Calculated properties

Crystal  Symmetry  System  Method  Remark  Result
O2_Se substitutional complex in monolayer 1T-ZrSe2 without substrate  -  -  dielectric-dependent range-separated hybrid r²SCAN  -  largest stable q (signed) 0.00 e; lower limit of the stable charge-state range -2 e
CuAu-ordered AlGaAs2  -  hydrogen at the arsenic position, an ordered alloy  DD-RSH-CAM  a further charge may be stable  upper limit of the stable charge-state range 2 e; lower limit of the stable charge states -2 e
zinc blende gallium phosphide  -  silicon at the phosphorus position  DD-RSH-CAM  a further charge may be stable; this method missed its lab check  upper limit of the stable charge-state range 0.00 e; lower limit of the stable charge states -1 e
HfO2  Pca21  Sr on Hf's site  HSE06  a further charge may be stable  upper limit of the stable charge-state range 2 e; lower limit of the stable charge states -2 e
Ge4Se3S  P-1  Cu on Ge's site, an ordered alloy, on the 2i site with 1 S + 2 Se neighbours at a mean 2.53 Å  r²SCAN+rVV10 with HSE06 band edges  this method missed its lab check  upper limit of the stable charge-state range 0.00 e
α-germanium selenide  -  carbon interstitial  HSE06  a charge may not be stable; a lower state may be missing; a further charge may be stable; this method missed its lab check  upper limit of the stable charge-state range 2 e
rutile germanium dioxide  P4_2/mnm, tetragonal  carbon at the oxygen position  DD-RSH-CAM  a further charge may be stable  upper limit of the stable charge-state range 0.00 e; lower limit of the stable charge states -1 e
wurtzite indium nitride  -  cerium at the indium position  r²SCAN with HSE06 band edges  a further charge may be stable; this method missed its lab check  upper limit of the stable charge-state range 1 e; lower limit of the stable charge states 0.00 e
HZO  Cmmm, orthorhombic  sulfur at the oxygen position, on the 4j site with 2 Hf + 1 Zr neighbours at a mean 2.10 Å  HSE06  a further charge may be stable  upper limit of the stable charge-state range 6 e; lower limit of the stable charge states 0.00 e
anatase titanium dioxide  -  cobalt interstitial  DD-RSH-CAM  a lower state may be missing; a further charge may be stable; this method missed its lab check  upper limit of the stable charge-state range 5 e; lower limit of the stable charge states 0.00 e
indium gallium zinc oxide  R3m, rhombohedral  fluorine interstitial  DD-RSH-CAM  a lower state may be missing; a further charge may be stable; this method missed its lab check  upper limit of the stable charge-state range 1 e; lower limit of the stable charge states -1 e
2H-aluminum nitride  -  tungsten at the aluminum position  HSE06  -  upper limit of the stable charge-state range 3 e; lower limit of the stable charge states -2 e
rutile MgF2  P42/mnm  interstitial Cu  HSE06  a lower state may be missing; a further charge may be stable; this method missed its lab check  upper limit of the stable charge-state range 2 e; lower limit of the stable charge states -1 e
Al7BN8  Cm, monoclinic  indium at the boron position, an ordered alloy  DD-RSH-CAM  -  upper limit of the stable charge-state range 0.00 e
sinoite (disilicon dinitride oxide)  -  manganese at the silicon position  HSE06  this method missed its lab check  upper limit of the stable charge-state range 1 e; lower limit of the stable charge states -2 e
cubic boron arsenide  -  chromium at the boron position  HSE06  this method missed its lab check  upper limit of the stable charge-state range 1 e; lower limit of the stable charge states -1 e